The neutral point defect Ge(Se) (3-fold site) in Ge7SSe2Te4 (Cm) (42 atoms per supercell) was studied in hybrid DFT (HSE06) (remark: doubtful), where its theoretical gap between filled and empty levels equals 0.273 eV.
Within DFT-PBEsol, TaCo4Ga3 (I4/mmm) is found to have a density of states within about 0.2 eV of the Fermi level of 0.391 states/eV per atom, a spin polarisation near the Fermi level of 37.96 %, a shear modulus (Hill average) of 90.24 GPa, a Young's modulus (Hill average) of 236.8 GPa, an elastic constant C11 of 343.6 GPa and an elastic constant C12 of 113.0 GPa.
The (100) surface of NbRh (Pmma) (6.8 Å film) was studied in SG4, where its work function equals 4.51 eV.
Within vdW-DF3-opt2, a (10-10) slab of Ti6In2O (P-3m1) (20.3 Å thick film) is found to have a density of states within about 0.2 eV of the Fermi level of 1.222 states/eV per atom.
Cu5SbAs2Se8 (P1) (mid pair) was studied in DFT (LDA) (remark: doubtful: it includes the strain energy of another functional's geometry), where its interaction energy of the pair (negative for attraction) equals -0.849 eV.
Within SOGGA, the neutral point defect V(Cu) (next to 4 Ag and 8 Cu) in AgCu3 (P4/mmm) (Cu-rich environment, 32 atoms per supercell) is found to have a defect formation energy of 1.10 eV.
Within DFT-PBEsol, the neutral point defect Cu(i) in CuSbSnS4 (Imma) (28 atoms per supercell) is found to have a density of states within about 0.4 eV of the Fermi level of 0.224 states/eV per atom.
ScPSe (P4/nmm) was studied in DFT-PBEsol, where its lattice constant a equals 3.560 Å and its lattice constant c equals 8.248 Å.
The (100) surface of Zr4IrGa (I422) (16.5 Å film) was studied in optB88-vdW (remark: doubtful: it includes the strain energy of another functional's geometry), where its surface energy equals 2.05 J/m2.
The neutral point defect Mg(Pt) (site 1 of 3) in Mg4Pt5Al (P4/mmm) (40 atoms per supercell) was studied in DFT (r2SCAN), where its mean outward shift of the defect site's first shell of neighbours equals 0.080 Å and its largest shift of a host atom equals 0.127 Å.
Within hybrid DFT (HSE06), a (110) slab of CaPtP (Pmc21) (11.5 Å thick film) is found to have a theoretical band gap of 0.16 eV.
The neutral point defect V(Mn) in CrMn2C (Cmcm) (24-site supercell, all Δμ = 0 relative to the elemental phases) was studied in DFT (r2SCAN), where its defect formation energy equals 1.49 eV.
The point defect Ga(Ge) in TiIrGe (P-62c) (1 out of 12) was studied in hybrid DFT (HSE06) (remark: doubtful: the average over energy may be far from the value at the Fermi level itself, and can even change the other way), where its density of states within about 0.4 eV of the Fermi level equals 0.239 states/eV per atom.
Within DFT (LDA), a neutral Hf vacancy (site 3 of 4) in Hf4S3Se3Te2 (P3m1) (36-atom cell, from the pure elements) (remark: doubtful: it includes the strain energy of another functional's geometry) is found to have a defect formation energy of 4.48 eV.
A (110) slab of Fe4Pt (I4/m) (13.8 Å thick film) was studied in r²SCAN+rVV10, where its net moment equals 2.46 μB/atom.
Within HISS, Hf3Zr4TiN8 (Cm) is found to have a density of states within about 0.4 eV of the Fermi level of 0.283 states/eV per atom.